Calculated properties

According to HSE06 with spin–orbit coupling, negative charge carriers (e⁻) in silver copper indium telluride AgCu₃In₄Te₈ (No. 1) has a highest power factor over relaxation time (600 K) of 15 ×10¹⁰ W/(m K² s) and a highest power factor over relaxation time (900 K) of 29 ×10¹⁰ W/(m K² s).
According to r²SCAN with spin–orbit coupling, hole transport in lutetium aluminum carbide LuAl₃C₃ (No. 194) (remark: The undoped crystal's own electrons and holes change the coefficient by 10 μV/K or more up to 10¹⁹ per cm³ at 600 K and up to 10²⁰ at 900 K, and the second set's often at heavier doping and lower temperature too. Those values, of which some even have their sign reversed, hang on the gap, and on giving electrons and holes the same relaxation time. r2SCAN usually makes a gap too narrow. HSE06 gives these bands a gap of 0.70 eV) has a highest power factor over relaxation time (300 K) of 5.4 ×10¹⁰ W/(m K² s), a highest power factor over relaxation time (600 K) of 17 ×10¹⁰ W/(m K² s) and a highest power factor over relaxation time (900 K) of 31 ×10¹⁰ W/(m K² s).
At the HSE06 with spin–orbit coupling level, holes in Bi2Ge3S6 (C2/m) shows a highest power factor over relaxation time (300 K) of 5.6 ×10¹⁰ W/(m K² s), a highest power factor over relaxation time (600 K) of 11 ×10¹⁰ W/(m K² s) and a highest power factor over relaxation time (900 K) of 15 ×10¹⁰ W/(m K² s).
At the HSE06 with spin–orbit coupling level, holes in CuIn2AsS2 (I-4m2) shows a highest power factor over relaxation time (300 K) of 15 ×10¹⁰ W/(m K² s), a highest power factor over relaxation time (600 K) of 39 ×10¹⁰ W/(m K² s) and a highest power factor over relaxation time (900 K) of 57 ×10¹⁰ W/(m K² s).